## In2AlP3 (space group Cmc21), (110) surface, 4.0 Å film
r²SCAN+rVV10 results
IP: 5.88 eV

## TeSe2 (space group C2/m), ultrathin sheet, 2L
HSE06+D3 results
IP: 5.48 eV

## ordered Cd0.6Zn0.4S0.6Te0.4 (space group Cm), (010) face, 4.2 Å thick film
DFT-r2SCAN results
IP: 5.97 eV

## MgZn2S2Se (space group Imm2), (010) surface, 11.8 Å film
vdW-DF2 results
IP: 6.20 eV

## SnSrS2 (space group Pmn21), (100) face, 4.1 Å thick film
DFT-HSE06 results
IP: 4.85 eV

## Ga6Te5Se, Hg incorporated on the Ga sublattice (site 2 of 6) in a sheet, on 1 of 18 sublattice sites
r²SCAN+D3(BJ)-ATM results
remark: doubtful
IP: 5.19 eV

## PdLi2I6 (space group P-31m), ultrathin sheet, thickness 1 layer
r²SCAN+D3(BJ) results
IP: 6.38 eV

## BiSc2SbTe6 (space group Pm), ultrathin sheet, thickness 1 layer
r²SCAN+D3(BJ) results
remark: doubtful
IP: 4.78 eV

## silver gallium ditelluride (AgGaTe2) (space group R3m), (11-20) face, 8.9 Å thick film
DFT-PBEsol results
IP: 5.03 eV

## PtGeS (space group Pca21), (100) face, 5.9 Å thick film
DFT-HSE06 results
IP: 6.14 eV

## TiHf2S4Se2 (space group C2/m), ultrathin sheet, 2L
r²SCAN+D3(BJ) results
IP: 6.07 eV

## WYN3 (space group Ama2), (100) face, 7.5 Å thick film
TM results
IP: 4.46 eV

## AgLaO (space group P4/nmm), (100) face, 6.0 Å thick film
DFT-PBEsol results
IP: 2.48 eV

## ordered AlAs0.4Sb0.6 (space group Cm), (010) face, 4.2 Å thick film
HSE12s results
IP: 5.77 eV

## ordered Cd0.5Zn0.5S, thin film exposing the (110) face, thickness ≈ 10 Å, indexed as {21-30} in the underlying hexagonal cell, Te substituted for the outermost S
AM05 results
IP: 5.19 eV

## trilithium niobate (Li3NbO4) (space group I4/mmm), (100) face, 6.1 Å thick film
DFT-PBEsol results
IP: 6.08 eV

## TiEuO3Cl, thin film exposing the (100) face, approximately 9 Å thick
DFT-HSE06 results
IP: 7.01 eV

## InSbGeTe4 (space group R3m), ultrathin sheet, thickness 1 layer
DFT (LDA) results
remark: doubtful
IP: 5.43 eV

## CdInPSe, (11-20) film, about 8 Å thick (on the ordered crystal's own axes), with As for the outermost P
DFT-PBEsol results
IP: 5.35 eV

## Ba4SbTe2Br (space group I4/mmm), (100) surface, 3.4 Å film
DFT-PBEsol results
IP: 3.08 eV

## In2Po5 (space group C2/m), ultrathin sheet, 2L
r²SCAN+D3(BJ) results
IP: 4.74 eV

## Pb2SnSTe2 (space group P-3m1), (11-20) surface, 4.4 Å film
DFT-PBEsol results
IP: 4.58 eV

## GaAl2AsSb2 (space group I-4m2), (100) surface, 10.6 Å film
PBEsol+D3(BJ) results
IP: 4.78 eV

## CsO4Br (space group I41/amd), (001) face, 11.1 Å thick film
DFT-PBEsol results
IP: 7.32 eV

## Mo2SSe2Te, O substituting for S in a sheet, 1 in 6
DFT-HSE06 results
remark: doubtful
IP: 5.80 eV

## SnCdO2 (space group P21/m), (100) face, 11.9 Å thick film
DFT-PBEsol results
IP: 4.49 eV

## CaZrO3 (space group R3c), (11-20) surface, 8.4 Å film
DFT-PBEsol results
IP: 6.00 eV

## ZrKF5 (space group Immm), (001) face, 4.6 Å thick film
DFT-HSE06 results
IP: 10.61 eV

## Cs2TeCl4Br2 (space group I4/mmm), (100) face, 7.5 Å thick film
DFT-PBEsol results
IP: 6.40 eV

## ordered AlAs0.6Sb0.4 (space group R3m), (11-20) face, 6.2 Å thick film
DFT-r2SCAN results
IP: 5.35 eV

## ordered InGa0.5Al0.5Se3 (space group C2/c), (110) face, 8.7 Å thick film
HLE16 results
IP: 7.13 eV

## ordered GaTe0.5Se0.5 (space group C2/m), ultrathin sheet, 3L
HSE12 results
IP: 5.58 eV